{"compound": "TlWSbO₆", "space_group": "Ima2, no. 46", "method": "r2SCAN", "average net Bader charge per Tl atom [e]": 0.86, "average net Bader charge per W atom [e]": 3.16, "average net Bader charge per Sb atom [e]": 3.16, "average net Bader charge per O atom [e]": -1.20}
{"compound": "Mg₂Ni₃Sb", "space_group": "R3̄m, no. 166", "method": "r2SCAN", "average net Bader charge per Mg atom [e]": 1.59, "average net Bader charge per Ni atom [e]": -0.83, "average net Bader charge per Sb atom [e]": -0.68}
{"compound": "Ni₃SiS₄", "space_group": "C2, no. 5", "method": "r2SCAN", "average net Bader charge per Ni atom [e]": 0.62, "average net Bader charge per Si atom [e]": 2.56, "average net Bader charge per S atom [e]": -1.11}
{"compound": "Ta₅NbW₆", "space_group": "Immm, no. 71", "method": "r2SCAN", "average net Bader charge per Ta atom [e]": 0.68, "average net Bader charge per Nb atom [e]": 0.73, "average net Bader charge per W atom [e]": -0.69}
{"compound": "Zr₃Bi₂Sb", "space_group": "Cmcm, no. 63", "method": "r2SCAN+rVV10", "average net Bader charge per Zr atom [e]": 1.17, "average net Bader charge per Bi atom [e]": -1.00, "average net Bader charge per Sb atom [e]": -1.51}
{"compound": "CdAs₂O₆", "space_group": "P3̄1m, no. 162", "method": "r2SCAN", "average net Bader charge per Cd atom [e]": 1.47, "average net Bader charge per As atom [e]": 2.88, "average net Bader charge per O atom [e]": -1.21}
{"compound": "CaAcAsH₂", "space_group": "Cmcm, no. 63", "method": "r2SCAN", "average net Bader charge per Ca atom [e]": 1.40, "average net Bader charge per Ac atom [e]": 1.93, "average net Bader charge per As atom [e]": -1.87, "average net Bader charge per H atom [e]": -0.73}
{"compound": "Ba₃BiSb₂O₉", "space_group": "P3̄m1, no. 164", "method": "r2SCAN", "average net Bader charge per Ba atom [e]": 1.60, "average net Bader charge per Bi atom [e]": 1.98, "average net Bader charge per Sb atom [e]": 2.70, "average net Bader charge per O atom [e]": -1.36}
{"compound": "Sm₃Sb₅O₁₂", "space_group": "I4̄3m, no. 217", "method": "r2SCAN", "average net Bader charge per Sm atom [e]": 2.25, "average net Bader charge per Sb atom [e]": 1.90, "average net Bader charge per O atom [e]": -1.35}
{"compound": "SrCu₆Al", "space_group": "Immm, no. 71", "method": "r2SCAN", "average net Bader charge per Sr atom [e]": 1.42, "average net Bader charge per Cu atom [e]": -0.48, "average net Bader charge per Al atom [e]": 1.46}
{"compound": "Sr4N2F5", "space_group": "Immm", "method": "r2SCAN", "average net Bader charge per Sr atom [e]": 1.61, "average net Bader charge per N atom [e]": -1.04, "average net Bader charge per F atom [e]": -0.87}
{"compound": "RbIn₅Br₆", "space_group": "C2/m, no. 12", "method": "r2SCAN+rVV10", "average net Bader charge per Rb atom [e]": 0.84, "average net Bader charge per In atom [e]": 0.71, "average net Bader charge per Br atom [e]": -0.73}
{"compound": "Sr₂PdAu₃Zn₄", "space_group": "P4̄m2, no. 115", "method": "r2SCAN", "average net Bader charge per Sr atom [e]": 1.45, "average net Bader charge per Pd atom [e]": -0.69, "average net Bader charge per Au atom [e]": -1.08, "average net Bader charge per Zn atom [e]": 0.26}
{"compound": "Sc6SnBi2Te3", "space_group": "C2/m", "method": "r2SCAN+rVV10", "average net Bader charge per Sc atom [e]": 1.54, "average net Bader charge per Sn atom [e]": -1.82, "average net Bader charge per Bi atom [e]": -1.59, "average net Bader charge per Te atom [e]": -1.41}
{"compound": "Ca4RhGe", "space_group": "C2/c", "method": "r2SCAN", "average net Bader charge per Ca atom [e]": 1.22, "average net Bader charge per Rh atom [e]": -2.29, "average net Bader charge per Ge atom [e]": -2.60}
{"compound": "Li₂AcAlO₄", "space_group": "I4̄2m, no. 121", "method": "r2SCAN", "average net Bader charge per Li atom [e]": 0.89, "average net Bader charge per Al atom [e]": 2.54, "average net Bader charge per Ac atom [e]": 2.25, "average net Bader charge per O atom [e]": -1.64}